[HSE06 ΔSCF on r²SCAN geometries] β-trisilicon tetranitride, N-site vacancy complexed with a Ge substitutional on Si, charge -1, on the N site with 3 Si at 1.73 to 1.74 Å, atom: Si with 3 N at 1.73 to 1.80 Å, 1.7 Å from the defect (remark: such values missed their lab check; the frozen core may make Si's shifts 10 to 20% too large): change in silicon 2p binding energy from its perfect-crystal value = -1.50 eV
[rev-vdW-DF2//r²SCAN+rVV10] clean C54-TiSi2(001) surface, reaction [C6H6N]* + MoO2Cl2 → Cl* + [C6H6N]MoO2Cl* at a full inhibitor layer of aniline (bound by aniline → C6H6N* + H*; 4.5 per nm²), slab cell with a surface area of 1.57 nm² (remark: not checked against measurements; from a constrained structure, not a true saddle; the slab has a lower form; the top may be a constrained point on the way into the layer): TS energy relative to separated reactants = 0.84 eV